Simulation summary

r2SCAN+rVV10 run on free-standing Hf0.5Zr0.5O2 slab (parent phase: polar orthorhombic Pca21, orientation: (111), cation layers: 5), polar axis c, Hf and Zr in alternate planes, in-plane lattice relaxed, with areas as cut, bare (remark: not checked against measurements) finished: mean bond length of O bound to 2 cations (at the polarization's negative face) = 1.99 Å, mean Bader charge of O bound to 2 cations (at the polarization's negative face) = -1.25 e, mean bond length of O bound to 3 cations (at the polarization's negative face) = 2.13 Å, mean Bader charge of O bound to 3 cations (at the polarization's negative face) = -1.33 e, mean bond length of O bound to 4 cations (at the polarization's negative face) = 2.19 Å, mean Bader charge of O bound to 4 cations (at the polarization's negative face) = -1.34 e